crystal; case; functional; remark; result
amorphous InGaZnO4; "Ga atom (bonded to 5 O; 2.42 Å from the defect) at interstitial H (charge -1; as H on metal; nearest metals In at 1.7 Å, Ga at 2.4 Å, In at 2.6 Å, In at 3.1 Å and In at 3.2 Å)"; LAK on r²SCAN geometries; "such values missed their lab check; a learned potential made the glass; usually not the lowest form at this charge"; quadrupole interaction constant C_Q of the ⁷¹Ga nucleus 18.7 MHz
dissociative electron capture by BBr yielding B⁻ + Br in the gas phase; -; PBE0-D3(BJ)//ωB97X-D3(BJ); not checked against measurements; minimum energy thermochemically required for the reaction at 0 K 3.95 eV
gaseous GeFI3; name: fluorotriiodogermane; PBE0-D3(BJ)//ωB97X-D3(BJ); -; vertical IP 9.40 eV
the gas-phase dissociative electron attachment e⁻ + Li(allyl) → Li⁻ + allyl; -; ωB97M-V//ωB97X-D3(BJ); not checked against measurements; minimum energy thermochemically required for the reaction at 0 K 1.75 eV
gaseous Rh(C4H6); name: (butadiene)rhodium; ωB97M-V//ωB97X-D3(BJ); -; "Rh 4d character of the orbital vacated on vertical ionization 58 %; C 2p character of the orbital vacated on vertical ionization 36 %; rms radius of the orbital vacated by ionization without geometry relaxation 1.7 Å"
the reaction Rh(acac)3(g) + 18 HCOOH(g) → Rh(s) + 33 CO(g) + 39/2 H2(g) + 9 H2O(g); acac: acetylacetonate; ωB97M-V with measured sublimation enthalpies; this method missed its lab check; heat of reaction at 298 K (ΔH) 23.04 eV
N on S's site in free-standing monolayer WS2 (2H) under 2% biaxial tension; -; rev-vdW-DF2; "a lower bound, as the guest's own compounds aren't counted; not checked against measurements"; "E_f (q = 0, W-rich, μ_N from N₂ gas) 0.49 eV; E_f (q = 0, S-rich, μ_N from N₂ gas) 1.72 eV"
aqueous complex formation ([Zn(NH₃)₃(H₂O)₃]^2+ + NH₃ = [Zn(NH₃)₄]^2+ + 3 H₂O); -; PBE0-D3(BJ)/SMD//B3LYP-D4 with 12 explicit outer waters; "the same calculation in ωB97M-V/SMD missed its lab check; the method's mean absolute error on like measurements is 2.2 log units"; base-10 logarithm of the binding constant K at 25 °C 5.1